According to LC-ωPBE-D3(BJ)/SMD//B3LYP-D4, the aqueous reaction H2O + Ge(OH)3(SGeH3) → Ge(OH)4 + SH(GeH3) (undissociated molecules at 1 mol/L in pure water, no explicit solvent) (remark: checked against only a few measurements) has a Gibbs free energy of reaction at 25 °C of 4.1 kJ mol⁻¹.
At the ωB97M-V/SMD//B3LYP-D4 level, the aqueous reaction HOOCCOOH + Sn(OH)3(OSn(OH)3) → Sn(OH)3(OC(O)(C(O)(OH))) + Sn(OH)4 (undissociated species, c = 1 mol/L, pure H2O as implicit solvent only) (remark: checked against only a few measurements) shows a Gibbs free energy of reaction at 25 °C of -14.2 kJ mol⁻¹ and an Eel(products) − Eel(reactants) of -0.8 kJ mol⁻¹.